Simulation summary

We ran PBEsol on Nb₂Ta₃N₅ in Cm, #8 and found that its density of states within about 0.2 eV of the Fermi level is 0.061 states/eV per atom.

We ran LDA on AlGa₃N₃Sb in P3m1, #156 (+1% biaxial strain in the (0001) plane) (remark: doubtful) and found that its density of states within about 0.2 eV of the Fermi level is 0.128 states/eV per atom.

We ran optB88-vdW on cubic Laves phase Zn₂Zr (at 2.5 GPa) and found that its density of states within about 0.2 eV of the Fermi level is 1.264 states/eV per atom.

When VScC₂ in R-3m, #166 (+0.75% biaxial strain in the (0001) plane) is calculated with r2SCAN+rVV10, the density of states within about 0.2 eV of the Fermi level is 0.194 states/eV per atom and the mean Fermi velocity is 4.420 10⁵ m/s.